* SnSiS₂Se₂, freestanding sheet, biaxial strain ε_∥ = +6%: DFT (LDA) energy relative to the unstrained structure 76.60 meV atom⁻¹, mean in-plane stress (σ_xx + σ_yy)/2 (negative in compression) 4.805 N/m
* NaAu₃O₂ (space group No. 164): MACE-MPA-0 (machine-learned potential) atomic volume 22.5 Å³/atom